{"formula": "single Ag adatom at an A-type step on Ag(111)", "xc": "transition-state theory on RPBE with r²SCAN+rVV10's prefactor", "remark": "the same calculation in r2SCAN+rVV10 missed its lab check on barriers", "single-path hop rate of a step-attached adatom along the step foot at 25 °C [s⁻¹]": 6.6e+08, "single-path hop rate of a step-attached adatom along the step foot at 100 °C [s⁻¹]": 3.5e+09, "single-path hop rate of a step-attached adatom along the step foot at 250 °C [s⁻¹]": 2.3e+10, "single-path hop rate of a step-attached adatom along the step foot at 400 °C [s⁻¹]": 6.6e+10}
{"formula": "reaction Ti(N(CH3)2)3(Cp)* → Ti(CH3NCH2)(N(CH3)2)2(Cp)* + H* on Si-terminated TiSi(210) (axes b < c < a)", "xc": "r²SCAN+rVV10//rev-vdW-DF2", "remark": "this method puts whole depositions too far uphill", "ΔE of reaction with adsorbates at infinite separation [eV]": 0.23}
{"formula": "amorphous SiO2 with one OH group per six Si atoms (Si36O75H6 model)", "case": "reaction Si-O + HCl → Si-Cl + H-O of one molecule with one Si-O bond, site selected as typical, Si–O distance 1.6 Å, first shell of 4 O for the attacked Si and 2 Si for the leaving O, Si–O–Si = 150°", "xc": "rev-vdW-DF2 on r²SCAN+rVV10 geometries", "remark": "not checked against measurements; the glass is a bond-switching model", "pre-reaction complex (PRC) formation energy from the free gas molecule and the empty glass host [eV]": -0.40}
{"formula": "gaseous ReCl3", "case": "name: rhenium trichloride", "xc": "ωB97M-V//ωB97X-D3(BJ)", "Re 5d weight in the hole orbital created by vertical ionization [%]": 52, "Cl 3p weight in the hole orbital created by vertical ionization [%]": 41, "Re 6s weight in the hole orbital created by vertical ionization [%]": 4, "RMS radius of the vertically ionized orbital [Å]": 1.8}
{"formula": "non-crystalline Al2O3 layer over a non-crystalline InGaZnO4 underlayer", "case": "O atom (bonded to 1 Ga at 1.89 Å, 2 Zn at 2.05 to 2.06 Å and 1 In at 2.29 Å; 2.5 Å from the defect's centre; 5.7 Å into the amorphous InGaZnO4 from the interface) at an O vacancy (charge 0; 6.4 Å into the amorphous InGaZnO4 from the interface) in a stack", "xc": "hybrid DFT (HSE06)", "remark": "one small model of the interface", "IAO atomic charge of oxygen in the electronic ground state [e]": -1.03}
{"formula": "m-phase Hf0.5Zr0.5O2 (P21/c) containing gallium at 12.5% and tantalum at 12.5% of all cations", "case": "unstressed, disorder represented by a single Hf12Zr12Ga4Ta4O64 quasirandom cell", "xc": "r²SCAN+rVV10", "monoclinic cell angle [degrees]": 98.5, "volume/cation [Å^3]": 33.89}
{"formula": "nitrogen incorporated in place of oxygen in an amorphous oxide of In, Ga and Zn in the atomic ratio 3:2:1", "case": "O site, original bond lengths Ga–O 1.91 Å, In–O 2.17 and 2.21 Å, Zn–O 2.24 Å", "xc": "HISS", "remark": "a learned potential made the glass; not checked against measurements, and a related check on crystals missed; a single hole may be bound too weakly; one site in one model", "correlation energy U [eV]": 0.26}
{"formula": "β-Si3N4(0001) with 6.0 NH2/nm² and 6.0 NH/nm²", "case": "band of the N-H stretch of NH bonded to Mo and N (mixed with the antisymmetric N-H stretch of hydrogen-bonded NH2 bonded to N; one mode per cell) at the reacting site after the step N-MoF5* + N2H4 → N-MoF4(NHNH2)* + HF (earlier: MoF6 binds at N-H and loses F as HF; one surface proton had also moved), lateral cell size 1.5 nm²", "xc": "rev-vdW-DF2", "remark": "the product may have lower forms", "average length of the bonds undergoing the stretching vibration [Å]": 1.024}
{"formula": "amorphous Si4O5N2", "case": "one NO molecule, at one cell's bottleneck, in a ring of 7 Si, 2 N and 5 O atoms, centred 1.81 Å from the nearest atom of the undisturbed glass, closest contact N to O 2.17 Å", "xc": "rev-vdW-DF2 on r²SCAN+rVV10 geometries", "remark": "not checked against measurements; a learned potential made the glass; the search can miss sites where the gas takes an electron or reacts", "permeation activation energy EP (maximum along the most favorable pathway through the glass, measured from the free gas) [eV]": 2.21, "diffusion energy barrier ΔE_diff (top of the easiest pathway through the glass, with the lowest-energy site as zero) [eV]": 2.45}
{"formula": "single Mo adatom on a free-standing pristine 1T-HfSe2 monolayer", "xc": "HSE06+rVV10 on r²SCAN+rVV10 geometries", "remark": "the same calculation in r2SCAN+rVV10 missed its lab check; may not be converged", "binding energy at the most stable site, relative to the free atom (positive = bound) [eV]": 2.75, "energy at the top of the pass-through barrier, relative to the atom far from the sheet [eV]": -0.62}
{"formula": "WN", "sg": "Pm-3m", "case": "tungsten-site silver (Ag_W), chemical-potential range limited by precipitation of the pure elements or by vacancies forming spontaneously, without other compounds as competing phases", "xc": "optB86b-vdW on r²SCAN geometries", "remark": "not checked against measurements", "E_sol(Ag), W-rich, μ_Ag = E_bulk(Ag) [eV]": 4.59, "E_sol(Ag), N-rich, μ_Ag = E_bulk(Ag) [eV]": 3.50}
{"formula": "an O vacancy in amorphous Ga2O3", "case": "180-atom sample no. 1", "xc": "HSE06 (relaxed in HSE06)", "remark": "a learned potential made the glass; not checked against measurements", "long-range migration barrier from the lowest-energy site, charge state +2 [eV]": 2.03}